We ran DFT-r2SCAN on the (100) surface of Cu3 Sb4 Y3 (space group I-43d) (a half-occupied layer of Y2Cu2 termination above 2 Sb, from the bulk band edges) and found that its electron affinity (EA) is 3.58 eV. When the (11-1) surface of Ag2 Cu1 F7 Fe1 (space group C2/c) (2 F termination above F, from the bulk band edges) is calculated with DFT-HSE06, the electron affinity (EA) is 4.58 eV.